Simulation summary

amorphous SiO2 with 4.1 OH per nm², reaction O-H* + Ru(EtCp)2 → O-Ru(EtCp)* + EtCpH (Ru(EtCp)2 = bis(ethylcyclopentadienyl)ruthenium) at a full inhibitor layer of phenylphosphonic acid (bound by PhPO3H2 + OH* → PC6H6O3* + H2O; 3.4 per nm²), less one molecule per cell,, 1.45 nm² cell, gas at 10 Pa by transition-state theory on r2SCAN+rVV10 (remark: not checked against measurements; from a constrained structure, not a true saddle; one patch of a glass that a learned potential made; the slab has a lower form; with estimated vibrations) -> kB T² d ln k/dT for the reaction from the adsorbed state at 250 °C 2.37 eV, log₁₀ of the Arrhenius prefactor for the surface reaction starting from the adsorbed state, in s⁻¹, at 250 °C 11.1, log k (base 10, k in s⁻¹) for the surface reaction from the adsorbed state at 250 °C -11.7, log10 of the probability of reaction per gas-surface collision at 250 °C -24.0
bare Ru(0001) surface, reaction Ru(tmm)(CO)3 → C7H5O3Ru* + H* (by C-H scission; Ru(tmm)(CO)3 = tricarbonyl(trimethylenemethane)ruthenium) at a full inhibitor layer of acetone (bound by acetone → C3H5O* + ½ H2; 4.4 per nm²), surface cell area 1.57 nm² by r2SCAN+rVV10 (remark: not checked against measurements; no path to this product was searched; the inhibitors move aside, over an unknown barrier) -> ΔE_rxn (separated reactants → adsorbed products) -0.12 eV
amorphous HfO2 film surface with an areal OH density of 6.7/nm², reaction [C8H17O3P]* + HfCl4 → Cl* + [C8H17O3P]HfCl3* at a full inhibitor layer of octylphosphonic acid (bound by OctPO3H2 + OH* → PC8H17O3* + H* + H2O; 5.0 per nm²), surface cell area 1.19 nm² by HSE06-D3(BJ)//r2SCAN+rVV10 (remark: not checked against measurements; one patch of a glass that a learned potential made; the reference layer relaxed to a lower form; the top may be a constrained point on the way into the layer) -> energy of the transition state with respect to the separated reactants 1.28 eV, energy barrier with respect to the adsorbed state 1.70 eV
TiN(111), with a full layer of O in the places of the next N, and H on one O in three, carrying the product of O-H* + CoCp(CO)2 → O-Co(CO)2* + CpH, reaction Co(CO)2* + H2 → Co(CO)(H2)* + CO, in-plane cell area 0.93 nm², pressure of the gas 10 Pa by transition-state theory on optB88-vdW//r2SCAN+rVV10 (remark: not checked against measurements; includes a rearrangement of the surface; the precursor's own reaction is doubtful) -> kB T² d ln k/dT for the reaction from the adsorbed state at 250 °C 1.08 eV, log k (base 10, k in s⁻¹) for the surface reaction from the adsorbed state at 250 °C 2.3
bare W(110) surface, reaction WOCl4 → WOCl3* + Cl* at a full inhibitor layer of butanethiol (bound by BuSH → C4H9S* + ½ H2; 6.1 per nm²), less one molecule per cell,, surface cell area 1.48 nm² by r2SCAN+rVV10 (remark: its electronic state is in doubt; the inhibitors move aside, over an unknown barrier; the reference layer relaxed to a lower form) -> Bader charge of the reacting Cl atom at the transition state -0.62 e